Task: estimate the SevenNet-0 (machine-learned potential) result for SnAg2BaS4 (010) (I222) (10.7 Å film).
Answer: E_surf 0.18 J m-2

Task: estimate the DFT-PBE result for the (010) face of SiO2 (silicon dioxide) (Pna21) (10.7 Å film).
Answer: conduction band minimum below the vacuum level 4.33 eV
In the lab, SiO2 (amorphous) shows an electron affinity of 0.9 eV (300 K, approximate).

Task: estimate the MACE-MPA-0 (machine-learned potential) result for ordered Sn0.5Si0.5O2 (Pc).
Answer: formation energy from the elements -2.22 eV atom⁻¹

Q: What does Stillinger-Weber (force field) give for the (10-10) surface of 4H-ZnS (P63mc) (10.0 Å film)?
A: The E_surf is 1.03 J m-2.

Q: What does DFT-PBE give for Ge3SSeTe (010) (Cm) (8.0 Å film)?
A: The conduction band minimum below the vacuum level is 4.18 eV.

Q: What does DFT-PBE give for AgCo (11-20) (R-3m) (8.1 Å film)?
A: The E_surf is 1.03 J m-2.

Q: What does PBEsol+SOC give for the (0001) surface of trigonal Te (P3121) (21.8 Å film)?
A: The electron work function is 4.78 eV.
Experimentally, Te (A8, P3121) has a work function of 4.76 eV (photoelectric).

Task: estimate the PET-OMat-S (machine-learned potential) result for ordered Mg0.4Cd0.2Zn0.4S (R3m).
Answer: lowest optical-branch frequency at the BZ center (negative for an imaginary mode) 39.29 cm-1